When Ag3Cu4 (I4/mmm) is calculated with r²SCAN, the calculated bandgap energy is 0.0 eV.